| Compound | Space group | Case | Theory | Remark | Heat of formation [eV per atom] |
|---|---|---|---|---|---|
| GaSb2Se | C2/m, #12 | started as P-1 | DFT-HSE06 | doubtful: it includes the strain energy of another functional's geometry | -0.24 |
| Hf4Pd2AgAu5 | I4mm, #107 | I4mm order with 10% unlike pairs | DFT-HSE06 | doubtful: it includes the strain energy of another functional's geometry | -0.68 |
| Ca2Sn3O8 | C2/m, #12 | - | WC | doubtful: it includes the strain energy of another functional's geometry | -2.21 |
| Pb2GeS3 | Amm2, #38 | - | DFT-r2SCAN | - | -0.48 |
| GePb8C3 | P3m1 | - | DFT-PBEsol | - | 0.82 |
| GaSeF | C2/m, #12 | - | DFT-PBEsol | doubtful: it includes the strain energy of another functional's geometry | -1.39 |
| PtNb2S4Se2 | C2/m, #12 | - | SOGGA11 | doubtful: it includes the strain energy of another functional's geometry | -0.71 |
| NaPb2GaO4 | I-42m, #121 | - | DFT (LDA) | - | -1.50 |
| PrTeCl | P4/nmm, #129 | - | SevenNet-0 (machine-learned potential) | - | -1.90 |
| P4SiSe8 | F-43m, #216 | - | MS-B86bl | - | 0.07 |
| Cd2Hg3S3Se2 | R-3m, #166 | - | MACE-MPA-0 (machine-learned potential) | - | -0.18 |
| Hg5PbS3Se3 | P3m1, #156 | - | PBEsol+D3 | - | -0.33 |